Calculated properties

Crystal  Space group  Theory  Remark  Highest-frequency Γ mode without LO–TO splitting [cm-1]
CsCu3Se2  P-3m1  GGA-PBEsol  without LO-TO splitting  342
barium zinc oxide Ba$_2$ZnO$_3$  Pnma  GGA-PBEsol  without LO-TO splitting  483